Simulation summary

We ran r2SCAN on Li2WS4 in I-42m and found that its theoretical density is 3.13 g/cc, its energy relative to competing phases is 71 meV/atom and its cohesive energy E_c is 4.24 eV per atom.

When CrLiSe2 in Fd-3m is calculated with PBE, the magnetic moment is 0.75 μ_B/atom.